Calculated properties

Within r²SCAN, Y2TiN2 in Cmm2 is found to have a maximum magnetic moment on an individual atom of 0.46 μB, a saturation magnetisation μ_0M_s of 0.02 T, an absolute value of the spin polarization at E_F of 9 % and a lowest energy among non-FM spin configurations, referenced to FM of 94 meV per magnetic atom. Experiment gives AlF3 (R-3c) a band gap of 11.0 eV (approximate value). α-AlF3 in R-3c was studied in HSE06, where its calculated band gap equals 10.51 eV. V2MoO5 in P2/c was studied in r²SCAN+U, where its maximum magnetic moment on an individual atom equals 1.51 μB and its saturation magnetisation μ_0M_s equals 0.53 T. Within r²SCAN+DMFT at 600 K with a fixed double counting, paramagnetic, Fe13Pt3 in Amm2 is found to have a band gap of the paramagnetic state from DMFT of 0.0 eV, a largest single-axis instantaneous local moment from dynamical mean-field theory of 2.60 μB and a maximum single-axis long-lived local moment of the paramagnetic phase from DMFT of 2.26 μB. TiNb2Fe2Ru2Ga in P-4m2 was studied in PBEsol, where its density equals 9.27 g/cm³, its energy above the lowest-energy combination of other phases equals 99 meV/atom and its DOS at the Fermi level equals 0.57 per eV per atom. Ti2ReIr in Cmcm was studied in r²SCAN, where its density equals 13.30 g/cm³, its energy above the lowest-energy combination of other phases equals -95 meV/atom, its E_coh equals 6.85 eV atom⁻¹ and its DOS at the Fermi level equals 0.17 per eV per atom. Co8GeS8 in Fm-3m was studied in r²SCAN, where its magnetic moment equals 0.00 μB/atom. Within r²SCAN+rVV10, SiSeF8 in P2_12_12_1 is found to have a calculated band gap of 6.09 eV. CaNi3Se4 in P2/m was studied in r²SCAN, where its formation energy per atom equals -0.79 eV atom⁻¹. Mo2Te3 in P6_3/mcm was studied in r²SCAN+rVV10, where its magnetic moment equals 0.00 μB/atom. LiSrP in P-6m2 was studied in DD-RSH-CAM with spin-orbit coupling, where its calculated DD-RSH-CAM direct–fundamental gap difference E_g,dir − E_g equals 0.25 eV. Within the RPA on two polymorphs, wurtzite MgTe in P6_3mc is found to have a RPA correction to ΔE relative to the starting polymorph of 0.0 meV/atom, an E_RPA − E_RPA(start) of 0.0 meV/atom and a lowering of the energy above the initial structure by the random-phase approximation (RPA) of 0.0 meV/atom.